- NiLu (Pnma, #62): DFT-r2SCAN 450 nm reflectance 54 %, 550 nm reflectance 57 %, 633 nm reflectance 59 %, 650 nm reflectance 59 %
- In3AgLa2 (P3m1, #156): DFT-r2SCAN 450 nm reflectance 52 %, 550 nm reflectance 61 %, 633 nm reflectance 57 %, 650 nm reflectance 57 %
- InPd6Ca (P-6m2, #187): DFT-r2SCAN 450 nm reflectance 53 %, 550 nm reflectance 57 %, 633 nm reflectance 62 %, 650 nm reflectance 62 %
- Y2Ti2Si2C (I4/mmm): DFT-r2SCAN 450 nm reflectance 49 %, 550 nm reflectance 50 %, 633 nm reflectance 49 %, 650 nm reflectance 50 %